DFT results

When fcc Ga is calculated with HSE06, the calculated band gap is 0.00 eV. When Ga (Cmce) is measured, the band gap is 0 eV (a metal, no gap).
We ran r2SCAN on tetragonal Sc3PtMn2 [P4/mmm] and found that its calculated band gap is 0.00 eV.
When tetragonal ordered Ga2CS0.5Se0.5 [I-4] (using the Al4C2SSe cell parameters) is calculated with HSE06, the calculated band gap is 2.18 eV.
When Co3RuNi4Si4 [Pm] is calculated with PBEsol, the calculated band gap is 0.00 eV.
When cubic CdPtSn [F-43m] is calculated with HSE06, the calculated band gap is 0.00 eV.
When orthorhombic NbPdSi [Pnma] ((010) plane strained biaxially by +2.4%) is calculated with HSEsol+SOC, the calculated band gap is 0.00 eV.
We ran HSE06+D3(BJ) on orthorhombic AuC2N3 [Cmcm] and found that its calculated band gap is 3.15 eV.
When orthorhombic Ba2CdS3 [Pnma] (strained +1.8% in shear between [100] and [001]) is calculated with PBEsol, the calculated band gap is 2.10 eV.